First-principles data

La,Ti-codoped polar orthorhombic (Pca2_1) Hf0.5Zr0.5O2 with La on 12.5% and Ti on 6.25% of the cation sites and compensating vacancies on 3.12% of the O sites, stress-free, one quasi-random Hf13Zr13La4Ti2O62 cell, single domain, axis 1 the long one and 3 along the polarization as counted from fluorite by r2SCAN+rVV10 (remark: not checked against measurements; functionals disagree widely) => d33 -0.1 pm/V, effective d33,f of a film clamped by its substrate, along c -0.17 pm/V
RuTi [Pm-3m], vacancy-assisted Fe migration, on Ru's site, paired with a vacancy of Ru by r2SCAN (remark: this method missed its lab check; an upper bound) => Q at fixed vacancy concentration 4.22 eV
a Si dangling bond (backed by two Si and one Ge) near the interface of SiO2 on Si0.5Ge0.5(001) strained to Si, 0.8 Å into the Si0.5Ge0.5 from interface 2, total charge 0, reaction: Si-H + NH3 → Si-NH2 + H2 by r2SCAN+rVV10 (remark: one path at one site in one model; may include a change elsewhere in the stack; not checked against measurements) => forward reaction barrier 1.03 eV, reverse barrier 1.07 eV, reaction energy ΔEr (EFS − EIS) -0.05 eV
ScAl [Pm-3m], free-standing 1.26 nm diameter [111] nanowire, 38 atoms per repeat, as Al19Sc19 by PBEsol on rescaled r2SCAN geometries (remark: partly reconstructed from the ideal cut; functionals differ widely on its moments) => max. site magnetic moment 0.00 μ_B
H/Si(110) at a coverage of one H on every top-layer Si atom, etch step (*Si)(*SiH)Si(OH)2 + H2O(g) + NH3(g) → (*SiH)Si(OH)3 + *SiH + NH3(g) (H2O breaking the Si-Si back bond, with NH3 as the proton's relay; once the site has reacted with 1 H2O), 1.25 nm² cell by r2SCAN+rVV10 => zero-point energy correction to the co-adsorption energy of the two reactant molecules 0.16 eV, zero-point energy correction to the reaction energy from separated reactants to separated products -0.02 eV
O interstitial near the interfaces of a Hf0.5Zr0.5O2/SiO2/Si(001) gate stack, 1.7 Å into the amorphous Hf0.5Zr0.5O2 from interface 2, the first interface of SiO2 with Hf0.5Zr0.5O2, bonded to 1 Si + 1 Zr at charge -2 by r2SCAN (remark: one site in one model; shallow levels aren't counted; the defect moves or rebonds away from this site) => Fermi-level-independent charge state within the band gap of Si -2 e
wz-ZnO(10-10) (bare, then O exchanged for 2 Cl, 4.5/nm²), recoil ejection of ZnCl from the surface, kick along the outward normal to the group ZnCl as a whole with ligands that it shared with its neighbours, which has 1 Zn-O, 2 Zn-Cl and 1 Cl-Zn bonds to the surface and whose Zn lies 1.23 Å below the highest atom, 1.34 nm² cell at 0 K by r2SCAN (remark: not checked against measurements) => neutral ZnCl removal energy at frozen geometry 6.34 eV
α-cristobalite SiO2(101) surface with 4.9 single silanol groups per nm², band of the bend of OH bonded to Si (mixed with the Si-O stretch of OH bonded to Si; motion of the slab's own bonds; the higher in wavenumber of 2 such; 4 modes per cell) at the reacting site before the step O-SiMe3* + AlCl3 → O-AlCl2* + SiMe3Cl (earlier: SiMe3(NMe2) binds at O-H and loses NMe2 as HNMe2), 1.6 nm² cell by rev-vdW-DF2 (remark: such values missed their lab check in r2SCAN+rVV10) => intensity-weighted average harmonic wavenumber 977 cm-1
amorphous In-Ga-Zn oxide (In:Ga:Zn = 1:4:1), Ga atom (neighbours O at 1.84, 1.85 and 1.99 Å; H at 1.56 Å; nearest metal Ga at 2.99 Å; 1.56 Å from the defect) at an O vacancy holding two H (charge 0; as two H on metals; the missing O was bonded to 2 Ga and 1 Zn; nearest metals Ga at 1.8 Å, Ga at 2.4 Å, Zn at 2.6 Å, Ga at 3.0 Å and Ga at 3.6 Å) by LAK ΔSCF on r2SCAN geometries (remark: not checked against measurements; a learned potential made the glass; includes a lasting rearrangement of the glass) => gallium 2p core-level binding energy minus its mean value in the film without defects -0.33 eV
gaseous Pt(PF3)3, name: tris(trifluorophosphine)platinum by G0W0@ωB97X-D3(BJ)//ωB97X-D3(BJ) (remark: not checked against measurements) => binding energy of occupied level 7, counted from the highest, with levels of like energy grouped 16.5 eV, binding energy of occupied level 8, counted from the highest, with levels of like energy grouped 17.6 eV, binding energy of occupied level 9, counted from the highest, with levels of like energy grouped 18.9 eV, binding energy of occupied level 10, counted from the highest, with levels of like energy grouped 19.6 eV, binding energy of occupied level 11, counted from the highest, with levels of like energy grouped 22.8 eV, binding energy of occupied level 12, counted from the highest, with levels of like energy grouped 38.5 eV
amorphous indium gallium zinc oxide with an atomic ratio of In:Ga:Zn = 10:1:1, O atom (neighbours Zn at 1.88 Å (which has 3 O), In at 2.18 Å (5 O), In at 2.29 Å (6 O), In at 2.36 Å (6 O); 2.85 Å from the defect) at an O vacancy (charge +2; the missing O was bonded to 2 In and 1 Zn; nearest metals In at 2.4 Å, Zn at 2.5 Å, In at 2.6 Å, In at 3.3 Å and In at 3.6 Å) by LAK with a full core hole on r2SCAN geometries (remark: such values missed their lab check; a learned potential made the glass; the structure isn't a minimum in HSE06; includes a lasting rearrangement of the glass) => shift in the O K-edge absorption threshold with respect to the same atom without the defect -0.80 eV, shift in the center of gravity of the O K-edge absorption relative to the same atom without the defect -0.16 eV
Sn at the Σ3 (111)[1-10] symmetric tilt grain boundary in bcc W, substituting on the most compressed W site, one solute atom per 0.70 nm² by r2SCAN (remark: this method missed its lab check) => energy change on moving the solute from a substitutional site in bulk W to the segregation site -0.67 eV
Ru(0001) surface with a monolayer of hydrogen adsorbed at fcc hollow sites, N atom (in a molecule with no bond to the surface; bonded to 2 C and Si) of intact adsorbed trimethyl(pyrrolidino)silane, coverage 0.99 per nm² by RPBE ΔSCF on r2SCAN+rVV10 geometries (remark: its lab check passed, but had no case like this; the hole is probably overscreened in this small cell) => binding energy of the N 1s photoemission line (zero at the Fermi level, calibrated using one measured line) 397.61 eV
exchange reaction GeH(CH3)3(g) + Al(CH3)3(g) → Ge(CH3)4(g) + AlH(CH3)2(g) by r2SCAN-D4//ωB97X-D3(BJ) (remark: not checked against measurements) => activation enthalpy at 298 K relative to the separated reactants on the singlet surface 83.2 kJ/mol
amorphous Al3O3N, one Ne atom, at one cell's lowest site, centred 2.18 Å from the nearest atom of the undisturbed glass, closest contact Ne to Al 2.27 Å by rev-vdW-DF2 on r2SCAN+rVV10 geometries (remark: not checked against measurements; a learned potential made the glass) => ΔE_sol (free gas → dissolved state, negative if exothermic) 0.83 eV
adsorbate-free Ge(001)-(2x1), band of the bend of GeH bonded to three Ge (2 modes per cell) at the reacting site after the step AsH3(g) → AsH2* + H* (at the two atoms of one dimer (bare Ge and bare Ge)), 2.6 nm² cell by r2SCAN+rVV10 (remark: not checked against measurements; the product may have lower forms) => absolute IR intensity A per cell (E-field perpendicular to the surface) 0.7 km/mol
GaN(10-10), with one NH2 on each top Ga and one H on each top N, etch step *Ga + *NH + HF(g) + H2O(g) → *Ga-F + *NH-H + H2O(g) (HF splitting its H-F bond over Ga and NH, with H2O as the proton's relay), 0.99 nm² cell by r2SCAN+rVV10 (remark: so low a frequency is only rough) => ν_imag(TS) (lower bound) 53 cm-1
amorphous indium gallium zinc oxide with an atomic ratio of In:Ga:Zn = 1:1:4, O atom (bonded to 1 In, 1 Ga and 2 Zn; 3.95 Å from the defect) at interstitial H (charge -1; as a hydroxyl; nearest metals Zn at 2.3 Å, Zn at 2.5 Å, Zn at 2.5 Å, Zn at 2.6 Å and Zn at 2.9 Å) by r2SCAN (remark: not checked against measurements; a learned potential made the glass; metals trap two of the electrons, and in HSE06 such forms are almost never as stable as charge +1; includes a lasting rearrangement of the glass; without the cell's charged background, about 0.2 eV higher per unit of positive charge; with the core hole its sign may differ) => ΔEB(O 1s, initial state) with respect to the pristine-film O average -0.26 eV, initial-state O 1s core-level shift (CLS) from the same atom's binding energy in the pristine structure -0.18 eV
the reaction H2O* + I* → HI* + OH* on Sc/Si-terminated ScSi(010) (axes c < a < b) by harmonic transition-state theory on r2SCAN+rVV10//rev-vdW-DF2 (remark: the same calculation in rev-vdW-DF2 missed its lab check on barriers) => log10(kf/s⁻¹) at 200 °C, per site at unit coverages -0.3, log10(kf/s⁻¹) at 300 °C, per site at unit coverages 1.8, log10(kf/s⁻¹) at 400 °C, per site at unit coverages 3.2, common logarithm of the rate constant of the back reaction in s⁻¹ per site, at 300 °C and unit coverages 12.2
bare GaAs(110), reaction PH3(g) → PH2* + H* (dissociative adsorption; PH2 goes to the Ga atom and H to the Sb atom) at two bonded surface atoms (bare Ga and bare Sb), 1.35 nm² cell by r2SCAN+rVV10 => zero-point vibrational contribution to the activation energy out of the adsorbed precursor state -0.12 eV, ΔE_ZPE of the TS with respect to the separated reactants -0.05 eV, ZPE correction to the adsorption energy of the unreacted adsorbed state 0.07 eV, change in the product's energy relative to the separated reactants on including ZPE 0.00 eV
3C-CSi [F-43m], Au-for-Si substitution (Au_Si), net spin 3 μB at charge 0 and 2 μB at charge -1 by r2SCAN (remark: the spin is unsure; such barriers missed their lab check, and real ones can be far lower) => Marcus activation energy for electron capture by the defect in charge state 0 0.03 eV, Marcus hole-capture barrier, q = -1 1.34 eV
GaSb (space group F-43m) doped with 5.5×10²⁰ cm⁻³ Pb occupying 3.12% of the Ga sublattice, periodic array of neutral dopants, at the undoped r2SCAN+rVV10 lattice, site symmetry -43m by r2SCAN (remark: not checked against measurements) => avg. NN bond length at the Pb atom 2.893 Å, Pb offset from the regular lattice position 0.00 Å, average distance from the original host atom to its nearest neighbors before substitution 2.643 Å
amorphous In2O3, O atom (bonded to 4 In at 2.11 to 2.24 Å), defect-free, quenched sample 5 by r2SCAN with semicore states (remark: such values missed their lab check; a learned potential made the glass) => C_Q(¹⁷O) -2.08 MHz
NV [P-6m2], vacancy-assisted Ni migration, on V's site, paired with a vacancy of V by PBEsol on r2SCAN geometries (remark: not checked against measurements) => solute–vacancy binding energy (positive = attractive) 0.30 eV